Zn2STe in P3m1, at 2 GPa by Stillinger-Weber (force field) -> volume 23.8 Å^3/atom